{"formula": "Co_Si at the (114)[1-10] symmetric tilt grain boundary in C11b WSi2", "case": "Si substitutional site, 1.7 Å off the boundary plane, 1 solute/0.82 nm²", "xc": "DFT (r2SCAN)", "remark": "not checked against measurements; may not be fully relaxed", "segregation energy from a substitutional site in bulk WSi2 (negative if bound) [eV]": -1.22}